Calculated properties

r²SCAN+SOC run on ZrWMoN2(0 1 0) slab (Cc), slab thickness = 7.8 Å finished: density of electronic states g(E) within roughly 0.2 eV on either side of the Fermi level = 0.466 states/eV per atom